{"compound": "VSn3S8", "space_group": "R-3m", "system": "substitutional Te on the S site (next to 3 Sn), 1 in 16", "method": "PBEsol", "lattice parameter along the a axis [Å]": 7.397, "c lattice constant [Å]": 17.20, "average distance from the dopant site to its 3 nearest neighbors [Å]": 2.964, "lattice volume change on a per-atom basis [%]": 2.343}
{"compound": "In4AlP2Sb3", "space_group": "P1", "system": "neutral P vacancy (next to 4 In), 30-atom cell, from the pure elements", "method": "MACE-MPA-0 (machine-learned potential)", "E_form [eV]": 1.5}
{"compound": "ordered Mg2In2.5Ga0.5", "system": "(001) slab, about 14 Å thick (on the ordered crystal's own axes), with Hg for the outermost In", "method": "PBEsol", "remark": "doubtful", "electronic density of states near the Fermi level (within about 0.2 eV) [states/eV per atom]": 0.421}
{"compound": "Ti2NAs", "space_group": "P63/mmc", "system": "neutral Ti vacancy, 32-atom cell", "method": "PBEsol", "electronic density of states near the Fermi level (within about 0.4 eV) [states/eV per atom]": 0.480}
{"compound": "YPd3Au4", "space_group": "I4/mmm", "system": "(100)-oriented surface, 8.1 Å film", "method": "HSE06", "calculated band gap Eg [eV]": 0.0}
{"compound": "NbS", "space_group": "P-3m1", "system": "Cd substituting for Nb, 1 in 18", "method": "HSE03", "electronic density of states near the Fermi level (within about 0.4 eV) [states/eV per atom]": 0.480}
{"compound": "TiReMoS3Se3", "space_group": "Cm", "method": "v2-sregTM", "electronic density of states near the Fermi level (within about 0.4 eV) [states/eV per atom]": 0.177}
{"compound": "RbAuC2", "space_group": "P4/mmm", "method": "PBEsol", "formation energy from the elements [eV/atom]": 0.3}
{"compound": "CaAuCuGe2", "space_group": "I-4m2", "method": "HSE06", "electronic density of states near the Fermi level (within about 0.4 eV) [states/eV per atom]": 0.259}
{"compound": "InAl5As2Sb4", "space_group": "P3m1", "system": "substitutional Se on the Sb site (site 3 of 4), 1 in 12", "method": "r2SCAN-L", "remark": "doubtful: it includes the strain energy of another functional's geometry", "ΔE_sub [eV]": -0.1}
{"compound": "Ca2Ir2GaAl", "space_group": "C2/c", "system": "substitutional Au on the Ir site, 1 in 8", "method": "HSE06", "electronic density of states near the Fermi level (within about 0.4 eV) [states/eV per atom]": 0.354}
{"compound": "AuCu2", "space_group": "P63/mmc", "system": "neutral C interstitial, 36-atom cell", "method": "BEEF-vdW", "electronic density of states near the Fermi level (within about 0.4 eV) [states/eV per atom]": 0.309}
{"compound": "Mg2VBr6", "space_group": "C2/m", "method": "LDA", "total magnetic moment per atom [μB/atom]": 0.3}
{"compound": "InBi", "space_group": "P4/nmm", "method": "r2SCAN-L", "electronic density of states near the Fermi level (within about 0.4 eV) [states/eV per atom]": 0.352}
{"compound": "MgAgCl3", "space_group": "P-31m", "system": "Cu substituting for Mg, 1 in 6", "method": "r²SCAN", "ΔE_sub [eV]": 4.5}
{"compound": "MnFe2Ni3", "space_group": "C2/m", "system": "(100)-oriented surface, 7.4 Å film", "method": "LDA", "electron work function [eV]": 4.2}
{"compound": "Y2Mn2Ga2B", "space_group": "C2/m", "method": "MACE-MPA-0 (machine-learned potential)", "mean atomic volume [A^3/atom]": 18}
{"compound": "Hg3Zn3Se2S2Te2", "space_group": "Cm", "method": "r2SCANh", "calculated band gap Eg [eV]": 0.9}
{"compound": "Co2Ag5Al", "space_group": "P4mm", "method": "MACE-MPA-0 (machine-learned potential)", "θD from the mean sound velocity [K]": 280.3}
{"compound": "TaWS4", "space_group": "Pmmn", "method": "MS-PBEl", "electronic density of states near the Fermi level (within about 0.4 eV) [states/eV per atom]": 0.413}
{"compound": "Co3Cu", "space_group": "P-6m2", "system": "Pd substituting for Cu, 25% Pd", "method": "LDA", "electronic density of states near the Fermi level (within about 0.4 eV) [states/eV per atom]": 1.054, "spin polarization near EF [%]": -50.86, "net spin magnetization integrated over the cell [μ_B]": 19.28, "largest local spin magnetic moment μ_spin [μ_B]": 1.706}
{"compound": "PtCu3", "space_group": "I4/mmm", "system": "(100) surface, 5.6 Å film", "method": "MEAM (force field)", "surface formation energy [J/m2]": 1.7}
{"compound": "TaNb2W2Mo", "space_group": "Amm2", "system": "(010)-oriented surface, 9.0 Å film", "method": "r²SCAN", "average nearest-neighbor distance ⟨dNN⟩ [Å]": 2.725, "film thickness (nucleus to nucleus) [Å]": 6.934, "shortest nearest-neighbor distance [Å]": 2.672}
{"compound": "EuZn2Sn2", "space_group": "P4/nmm", "system": "(100)-oriented surface, 9.1 Å film", "method": "HSE06", "total magnetic moment per atom [μB/atom]": 1.4}
{"compound": "NaBiF6", "space_group": "R-3", "system": "neutral F self-interstitial, 32-atom cell, from the pure elements", "method": "r²SCAN", "E_form [eV]": 0.9}
{"compound": "CaAuAlGe", "space_group": "R3m", "method": "r2SCAN-L", "electronic density of states near the Fermi level (within about 0.4 eV) [states/eV per atom]": 0.284}
{"compound": "ordered Hf0.2Ti0.8C", "space_group": "I4/mmm", "system": "(110)-oriented surface, 8.7 Å film", "method": "OFR2", "electronic density of states near the Fermi level (within about 0.2 eV) [states/eV per atom]": 0.165}
{"compound": "Ag2In2SSe3", "space_group": "C2", "system": "Cl substituting for S, 1 in 4", "method": "HSE06", "remark": "doubtful: it includes the strain energy of another functional's geometry", "ΔE_sub [eV]": 0.7}
{"compound": "NiAuZn6", "space_group": "P4/mmm", "system": "neutral O interstitial, 32-atom cell", "method": "HISS", "electronic density of states near the Fermi level (within about 0.4 eV) [states/eV per atom]": 0.207}
{"compound": "Cd6STe5", "space_group": "P3m1", "system": "neutral Cd vacancy (site 1 of 6), 36-atom cell, from the pure elements", "method": "MACE-MPA-0 (machine-learned potential)", "E_form [eV]": 1.7}
{"compound": "Sc2SSe2", "space_group": "Immm", "system": "As substituting for Se, 10% As", "method": "HSE06", "remark": "doubtful: the cell isn't fully relaxed", "calculated width of the largest electronic gap close to EF [eV]": 0.467, "calculated HOMO-LUMO energy gap ΔEHL [eV]": 0.467, "net spin magnetization integrated over the cell [μ_B]": 1, "largest local spin magnetic moment μ_spin [μ_B]": 0.430}
{"compound": "BaMg2LaCo", "space_group": "P4/mmm", "system": "neutral Mg vacancy, 30-atom cell, from the pure elements", "method": "r2SCAN+SOC", "remark": "doubtful: it includes the strain energy of another functional's geometry", "E_form [eV]": 1.3}